First-principles data

crystal	symmetry	method	a-axis lattice constant [angstrom]	b lattice parameter [angstrom]	unit cell dimension c [angstrom]	density [g cm⁻³]	average nearest-neighbor distance ⟨d_NN⟩ [angstrom]	average distance from Nb to its 4 nearest neighbors [angstrom]
Rb3NbSe3Te	Cmc21	HSE06	10.84	13.14	8.763	3.800	2.818	2.455